r²SCAN+rVV10 predicts that Ga4AlSb5 [R3m] has a n(Ga 4s) per atom summed over filled states of 1.1, a VBM-referenced center of mass of the occupied Ga 4s partial DOS of -6.97 eV, a n(Ga 4p) per atom summed over filled states of 2.0, a n(Al 3p) per atom summed over filled states of 1.9, a n(Sb 5s) per atom summed over filled states of 1.4 and a VBM-referenced center of mass of the occupied Sb 5s partial DOS of -9.66 eV.
r²SCAN+U predicts that monoclinic lithium nickel silicate [Pc] has a n(Ni 3d) per atom summed over filled states of 8.2, a VBM-referenced center of mass of the occupied Ni 3d partial DOS of -2.83 eV, a n(Si 3p) per atom summed over filled states of 0.9, a VBM-referenced center of mass of the occupied Si 3p partial DOS of -4.44 eV, a n(O 2p) per atom summed over filled states of 5.3 and a VBM-referenced center of mass of the occupied O 2p partial DOS of -2.87 eV.
r2SCAN gives tetragonal Ca-Ag-Zn-Ga compound Ca₂Ag₃ZnGa₄ [P4̄m2] a n(Ag 4d) per atom summed over filled states of 9.7, a centroid of the occupied Ag 4d PDOS (E_F = 0) of -5.41 eV, a n(Zn 3d) per atom summed over filled states of 10, a centroid of the occupied Zn 3d PDOS (E_F = 0) of -7.41 eV, a n(Ga 4s) per atom summed over filled states of 1.4 and a centroid of the occupied Ga 4s PDOS (E_F = 0) of -6.27 eV.
r2SCAN gives Sr4AlNbO8 [P21/c] a n(Al 3p) per atom summed over filled states of 0.7, a VBM-referenced center of mass of the occupied Al 3p partial DOS of -2.22 eV, a n(Nb 4d) per atom summed over filled states of 2.6, a VBM-referenced center of mass of the occupied Nb 4d partial DOS of -3.52 eV, a n(O 2p) per atom summed over filled states of 5.2 and a VBM-referenced center of mass of the occupied O 2p partial DOS of -1.63 eV.
r2SCAN gives rhombohedral Ba₃AgSbO₆ [R3̄c] a n(Sb 5p) per atom summed over filled states of 1.1, a VBM-referenced center of mass of the occupied Sb 5p partial DOS of -4.30 eV, a n(O 2p) per atom summed over filled states of 5.2 and a VBM-referenced center of mass of the occupied O 2p partial DOS of -2.14 eV.
r2SCAN gives monoclinic Ag-Au-Al compound Ag₃Au₄Al₂ [C2/m] a n(Ag 4d) per atom summed over filled states of 9.8, a centroid of the occupied Ag 4d PDOS (E_F = 0) of -5.04 eV, a n(Au 5d) per atom summed over filled states of 9.7, a centroid of the occupied Au 5d PDOS (E_F = 0) of -5.11 eV, a n(Al 3p) per atom summed over filled states of 2.5 and a centroid of the occupied Al 3p PDOS (E_F = 0) of -4.27 eV.
r2SCAN gives orthorhombic lanthanum platinum silicide La₃Pt₅Si [Imma] a n(Si 3p) per atom summed over filled states of 2.8 and a centroid of the occupied Si 3p PDOS (E_F = 0) of -4.32 eV.
r2SCAN gives tetragonal strontium silver oxide Sr₄Ag₂O [I4/mmm] a n(Ag 4d) per atom summed over filled states of 9.9, a centroid of the occupied Ag 4d PDOS (E_F = 0) of -5.09 eV, a n(O 2p) per atom summed over filled states of 5.4 and a centroid of the occupied O 2p PDOS (E_F = 0) of -4.13 eV.
r2SCAN gives orthorhombic Pd-Pt-Bi compound Pd₂PtBi [Pmma] a n(Pd 4d) per atom summed over filled states of 9.4, a centroid of the occupied Pd 4d PDOS (E_F = 0) of -2.56 eV, a n(Pt 5d) per atom summed over filled states of 9.1, a centroid of the occupied Pt 5d PDOS (E_F = 0) of -2.92 eV, a n(Bi 6s) per atom summed over filled states of 1.8 and a centroid of the occupied Bi 6s PDOS (E_F = 0) of -11.00 eV.
r2SCAN predicts that triclinic strontium platinum oxide SrPt₂O₄ [P1̄] has a n(Pt 5d) per atom summed over filled states of 8.0, a centroid of the occupied Pt 5d PDOS (E_F = 0) of -3.39 eV, a n(O 2p) per atom summed over filled states of 5.0 and a centroid of the occupied O 2p PDOS (E_F = 0) of -4.06 eV.
r²SCAN+rVV10 predicts that rhombohedral Ca₇SeCl₁₂ [R3̄] has a n(Se 4p) per atom summed over filled states of 5.5, a VBM-referenced center of mass of the occupied Se 4p partial DOS of -0.24 eV, a n(Cl 3p) per atom summed over filled states of 5.8 and a VBM-referenced center of mass of the occupied Cl 3p partial DOS of -1.86 eV.
r2SCAN gives trigonal thallium barium scandium fluoride TlBaScF₆ [P312] a n(Tl 6s) per atom summed over filled states of 1.9, a VBM-referenced center of mass of the occupied Tl 6s partial DOS of -1.82 eV, a n(Tl 6p) per atom summed over filled states of 0.4, a VBM-referenced center of mass of the occupied Tl 6p partial DOS of -2.92 eV, a n(Ba 5p) per atom summed over filled states of 5.9 and a VBM-referenced center of mass of the occupied Ba 5p partial DOS of -10.09 eV.
r2SCAN predicts that orthorhombic Ti-Ir compound TiIr [Cmcm] has a n(Ti 3d) per atom summed over filled states of 2.8, a centroid of the occupied Ti 3d PDOS (E_F = 0) of -2.66 eV, a n(Ir 5d) per atom summed over filled states of 8.0 and a centroid of the occupied Ir 5d PDOS (E_F = 0) of -3.49 eV.
r²SCAN+rVV10 gives monoclinic lithium ruthenium bromide LiRuBr₆ [C2/m] a n(Ru 4d) per atom summed over filled states of 6.4, a VBM-referenced center of mass of the occupied Ru 4d partial DOS of -3.56 eV, a n(Br 4p) per atom summed over filled states of 5.3 and a VBM-referenced center of mass of the occupied Br 4p partial DOS of -1.85 eV.
r2SCAN predicts that monoclinic bismuth iron sulfide Bi₄FeS₇ [C2/m] has a n(Bi 6s) per atom summed over filled states of 1.9, a VBM-referenced center of mass of the occupied Bi 6s partial DOS of -10.85 eV, a n(Bi 6p) per atom summed over filled states of 2.2, a n(Fe 3d) per atom summed over filled states of 6.3, a VBM-referenced center of mass of the occupied Fe 3d partial DOS of -3.01 eV and a n(S 3p) per atom summed over filled states of 4.7.
r2SCAN gives tetragonal Ca-Ni-In compound Ca₂NiIn₈ [P4/mmm] a n(Ni 3d) per atom summed over filled states of 8.9, a centroid of the occupied Ni 3d PDOS (E_F = 0) of -1.88 eV, a n(In 5s) per atom summed over filled states of 1.2, a centroid of the occupied In 5s PDOS (E_F = 0) of -5.38 eV, a n(In 5p) per atom summed over filled states of 2.2 and a centroid of the occupied In 5p PDOS (E_F = 0) of -3.01 eV.
r2SCAN predicts that tetragonal praseodymium magnesium germanide Pr₂MgGe₂ [P4/mbm] has a n(Pr 5d) per atom summed over filled states of 2.3, a centroid of the occupied Pr 5d PDOS (E_F = 0) of -1.83 eV, a n(Ge 4s) per atom summed over filled states of 1.4, a centroid of the occupied Ge 4s PDOS (E_F = 0) of -8.34 eV, a n(Ge 4p) per atom summed over filled states of 3.1 and a centroid of the occupied Ge 4p PDOS (E_F = 0) of -2.22 eV.
r2SCAN predicts that MgAu2Zn2 [I4/mmm] has a n(Au 5d) per atom summed over filled states of 9.8, a centroid of the occupied Au 5d PDOS (E_F = 0) of -5.08 eV, a n(Zn 3d) per atom summed over filled states of 10 and a centroid of the occupied Zn 3d PDOS (E_F = 0) of -7.84 eV.
r2SCAN gives orthorhombic barium neptunium nitride Ba₂NpN₃ [Cmme] a n(N 2p) per atom summed over filled states of 4.0 and a VBM-referenced center of mass of the occupied N 2p partial DOS of -2.32 eV.
r2SCAN gives orthorhombic Cu-Zn-Al compound CuZnAl [Pnma] a n(Cu 3d) per atom summed over filled states of 9.7, a centroid of the occupied Cu 3d PDOS (E_F = 0) of -3.89 eV, a n(Zn 3d) per atom summed over filled states of 9.9, a centroid of the occupied Zn 3d PDOS (E_F = 0) of -7.67 eV, a n(Al 3p) per atom summed over filled states of 2.8 and a centroid of the occupied Al 3p PDOS (E_F = 0) of -3.39 eV.
r2SCAN gives tetragonal samarium silver sulfide SmAgS₂ [P4₃2₁2] a n(Ag 4d) per atom summed over filled states of 9.8, a VBM-referenced center of mass of the occupied Ag 4d partial DOS of -3.42 eV, a n(Sm 5d) per atom summed over filled states of 1.8, a n(S 3p) per atom summed over filled states of 4.8 and a VBM-referenced center of mass of the occupied S 3p partial DOS of -2.69 eV.
r2SCAN gives orthorhombic Ca-Rh-Ag compound Ca₆Rh₂Ag [Immm] a n(Rh 4d) per atom summed over filled states of 9.0, a centroid of the occupied Rh 4d PDOS (E_F = 0) of -1.86 eV, a n(Ag 4d) per atom summed over filled states of 9.9 and a centroid of the occupied Ag 4d PDOS (E_F = 0) of -4.78 eV.
r²SCAN+U predicts that trigonal copper cobalt gallium oxide Cu₂CoGaO₄ [P3̄m1] has a n(Cu 3d) per atom summed over filled states of 9.6, a VBM-referenced center of mass of the occupied Cu 3d partial DOS of -1.69 eV, a n(Co 3d) per atom summed over filled states of 7.2, a VBM-referenced center of mass of the occupied Co 3d partial DOS of -2.96 eV, a n(Ga 4s) per atom summed over filled states of 0.5 and a VBM-referenced center of mass of the occupied Ga 4s partial DOS of -7.69 eV.
r2SCAN gives La4NiZn [F-43m] a n(Zn 3d) per atom summed over filled states of 10 and a centroid of the occupied Zn 3d PDOS (E_F = 0) of -6.98 eV.